Computed values

| formula | system | theory | remark | result |
|---|---|---|---|---|
| β-Si$_{3}$N$_{4}$(0001) with 6.0 OH/nm² and 6.0 NH/nm² | reaction O-H* + MoCl5 → O-MoCl4* + HCl at a full inhibitor layer of (dimethylamino)trimethylsilane (bound by SiMe3(NMe2) + H* → SiC3H9* + C2H7N; 2.0 per nm²), less one molecule per cell,, supercell area of 1.50 nm² | optB88-vdW//r²SCAN+rVV10 | not checked against measurements; from a constrained structure, not a true saddle; the slab has a lower form | transition-state energy (relative to the separated reactants) -0.39 eV; activation barrier (from the adsorbed state) 1.07 eV; shift of the transition-state energy by the inhibitor (inhibited less uninhibited surface, each at its best site) -0.37 eV |
| amorphous SiO2 with 4.1 OH per nm² | reaction O-H* + Hf(NO3)4 → O-Hf(NO3)3* + HNO3 at a full inhibitor layer of acetic acid (bound by AcOH + OH* → C2H3O2* + H2O; 3.4 per nm²), less one molecule per cell,, 1.45 nm² cell | HSE06-D3(BJ)//r²SCAN+rVV10 | not checked against measurements; one patch of a glass that a learned potential made; the slab has a lower form | transition-state energy (relative to the separated reactants) -0.48 eV; activation barrier (from the adsorbed state) 0.76 eV; shift of the transition-state energy by the inhibitor (inhibited less uninhibited surface, each at its best site) -0.13 eV; reaction energy (from the separated reactants to the adsorbed products) -0.52 eV; reaction energy (from the separated reactants to the separated products) -0.17 eV |
| bare Ru(0001) surface | reaction [C6H5N]H* + SiH(NMe2)3 → [C6H5N]SiH(NMe2)2* + HNMe2 (SiH(NMe2)3 = tris(dimethylamino)silane) at a full inhibitor layer of aniline (bound by aniline → C6H6N* + ½ H2; 1.9 per nm²), supercell area of 1.57 nm² | r²SCAN+rVV10 | not checked against measurements | transition-state energy (relative to the separated reactants) 0.14 eV; activation barrier (from the adsorbed state) 1.12 eV |
| bare W(110) surface | reaction [C4H7O]* + Mo(NtBu)2(NMe2)2 → NMe2* + [C4H7O]Mo(NtBu)2(NMe2)* (Mo(NtBu)2(NMe2)2 = bis(tert-butylimido)bis(dimethylamido)molybdenum) at a full inhibitor layer of butanal (bound by butanal → C4H7O* + ½ H2; 4.0 per nm²), less one molecule per cell,, supercell area of 1.48 nm² | r²SCAN+rVV10 | not checked against measurements; an unconfirmed saddle; its electronic state is in doubt | transition-state energy (relative to the separated reactants) 0.91 eV; activation barrier (from the adsorbed state) 2.00 eV |